We ran LDA on SrTiO₃ (perovskite, 8 f.u. cell, 4 Nd in place of Sr, 4 Al in place of Ti) (single SQS, relaxed to zero stress) (remark: not checked against measurements) and found that its energy measured from the phase-separated perovskites 0.5 SrTiO₃ + 0.5 NdAlO₃ is 76.8 meV per formula unit.